disilicon dinitride oxide in Cmc2_1, complex formed by H in an interstitial position and N on the O site, charge 0, Cs symmetry, local vibrational mode: the 2nd highest of 2, a bend or wag of H across its bond to N; r²SCAN (remark: may lie within the host's longitudinal optical band); Δω_harm (¹⁴N → ¹⁵N at the defect N) -9.1 cm^-1
monoclinic zirconia, complex formed by H in an interstitial position and a La-for-Zr substitution, charge -2, C1 symmetry, local vibrational mode: the 2nd highest of 3; r²SCAN; deuterium isotopic shift Δν in the harmonic approximation (D substituted for the defect H) -334.0 cm^-1; H/D wavenumber ratio in the harmonic approximation on deuteration of the defect 1.381
beta-Ga2O3 in C2/m, Be on Ga's site next to S on O's site, charge +3, at a 6-fold site of Ga and a 4-fold site of O, C1 but nearly Cs symmetry, local vibrational mode: the 3rd highest of 3; r²SCAN (remark: its lab check passed, but had no case like this; the structure may be metastable in r2SCAN; may lie within the host's longitudinal optical band); vibrational isotope shift Δν in the harmonic approximation with the defect's S changed from ³²S to ³⁴S -0.8 cm^-1; harmonic wavenumber shift Δν for ¹⁸O-for-¹⁶O substitution at one oxygen atom 1.58 Å from the defect's beryllium -12.8 cm^-1
4H-SiC in P63mc, Sc on Si's site next to interstitial C, 4H polytype, charge -1, Cs symmetry, local vibrational mode: the 2nd highest of 3, mainly a stretch of Si-C; r²SCAN (remark: may lie within the host's longitudinal optical band); ¹²C→¹³C isotope shift of the harmonic frequency for the defect's C atom -13.3 cm^-1
gallium nitride, complex formed by a N interstitial and a S-for-N substitution, charge 0, Cs symmetry, local vibrational mode: the 2nd highest of 4; r²SCAN; Δω_harm (¹⁴N → ¹⁵N at the defect N) -21.1 cm^-1
silicon, complex formed by substitutional N and substitutional C, charge 0, C3v symmetry, local vibrational mode: the highest of 2, 2-fold degenerate; r²SCAN; ¹²C→¹³C isotope shift of the harmonic frequency for the defect's C atom -23.0 cm^-1
low quartz (silica), complex formed by a Sn-for-Si substitution and a C-for-Si substitution, charge 0, C1 symmetry, local vibrational mode: the 5th highest of 5, mostly of atoms other than the defect's C, in a phonon gap; r²SCAN (remark: its lab check passed, but had no case like this; the structure may be metastable in r2SCAN; may lie within the host's longitudinal optical band); ¹²C→¹³C isotope shift of the harmonic frequency for the defect's C atom -2.3 cm^-1
β-silicon nitride, N interstitial, charge +2, Cs symmetry, local vibrational mode: the only one, mainly a stretch of N-N; r²SCAN; Δω_harm (¹⁴N → ¹⁵N at the defect N) -36.0 cm^-1; harmonic isotopic shift on substituting ¹⁵N for ¹⁴N at a site 1.17 Å from the defect's N -29.1 cm^-1
diamond-cubic Ge in Fd-3m, P on Ge's site next to interstitial H, at the measured lattice, charge 0, C3v symmetry, local vibrational mode: the 2nd highest of 4, a bend or wag of H across its bond to Ge, 2-fold degenerate; r²SCAN (remark: the structure may be metastable in r2SCAN); deuterium isotopic shift Δν in the harmonic approximation (D substituted for the defect H) -224.2 cm^-1; H/D wavenumber ratio in the harmonic approximation on deuteration of the defect 1.410
bixbyite In2O3 in Ia-3, vacancy of O next to interstitial H, charge +1, C1 symmetry, local vibrational mode: the highest of 3; r²SCAN (remark: the H fills the vacancy); deuterium isotopic shift Δν in the harmonic approximation (D substituted for the defect H) -293.0 cm^-1; H/D wavenumber ratio in the harmonic approximation on deuteration of the defect 1.380
wurtzite AlN in P63mc, B on Al's site next to interstitial H, charge +1, Cs symmetry, local vibrational mode: the 3rd highest of 3; r²SCAN; deuterium isotopic shift Δν in the harmonic approximation (D substituted for the defect H) -8.4 cm^-1; H/D wavenumber ratio in the harmonic approximation on deuteration of the defect 1.009; ¹¹B→¹⁰B isotope shift of the harmonic frequency for the defect's B atom 26.3 cm^-1
ordered Hf0.5Zr0.5O2 in Pc, complex formed by H in an interstitial position and a Si-for-Hf substitution, polar orthorhombic phase, Hf and Zr in alternate (001) planes, charge -1, C1 symmetry, local vibrational mode: the 5th highest of 6, mainly a stretch of O-Si; r²SCAN (remark: its lab check passed, but had no case like this); Δω_harm (²⁸Si→³⁰Si at defect Si) -7.3 cm^-1; harmonic wavenumber shift Δν for ¹⁸O-for-¹⁶O substitution at one oxygen atom 1.66 Å from the defect's silicon -29.8 cm^-1